SrPdCr2O8 (space group P-3, No. 147) by r2SCAN shifted to the HSE06 gap => long-wavelength index of refraction 2.30, high-frequency dielectric constant 5.29, n(589 nm) 2.51, birefringence in the long-wavelength limit 0.080, optical birefringence at 589 nm 0.154, energy at which direct absorption first reaches 1 per micrometre 2.88 eV
YPtSn2 (space group Cmcm, No. 63) by r²SCAN => ε′(633 nm) 2.2, imaginary part of the dielectric function at 633 nm 18
MgZr5P6 (space group C2/m, No. 12) by r²SCAN => average net Bader charge per Mg atom 1.69 e, average net Bader charge per Zr atom 1.79 e, average net Bader charge per P atom -1.77 e
Hf5ZrN6 (space group C2/m, No. 12) by r²SCAN => minimum hafnium–nitrogen bond distance d_min 2.23 Å, minimum zirconium–nitrogen bond distance d_min 2.31 Å
Mg17AuAl11 (space group Cm, No. 8) by r²SCAN => minimum gold–aluminum bond distance d_min 2.61 Å, shortest Al–Al distance 2.66 Å, minimum magnesium–gold bond distance d_min 2.81 Å, minimum magnesium–aluminum bond distance d_min 2.87 Å, shortest Mg–Mg distance 3.00 Å
H5As3O10 (space group P-1) by r2SCAN+rVV10 => minimum hydrogen–oxygen bond distance d_min 0.98 Å, minimum arsenic–oxygen bond distance d_min 1.68 Å
Fe7Ni3 (space group C2/m, No. 12) by r²SCAN => 3d orbital population per Fe atom (occupied states) 6.7, centre of gravity of the occupied Fe 3d states with respect to the Fermi energy -2.90 eV, 3d orbital population per Ni atom (occupied states) 8.8, centre of gravity of the occupied Ni 3d states with respect to the Fermi energy -2.71 eV
C12H8CoCuN8O4 (space group C2/c, No. 15) by HSE => calculated smallest direct band-gap energy Eg,dir 3.34 eV
MgMnF4 (space group Cmmm, No. 65) by r2SCAN+U => net magnetic moment μ 0.83 μB/atom
HfPdAgAl (space group F-43m, No. 216) by r²SCAN => mean ε2 over 800–2500 nm (interband only, no Drude term) 26
Ba4AgAu2 (space group Pnma, No. 62) by r²SCAN => ΔHf -0.52 eV atom⁻¹
Cu3NbSe2S2 (space group Cmm2, No. 35) by HSE => calculated Eg 2.32 eV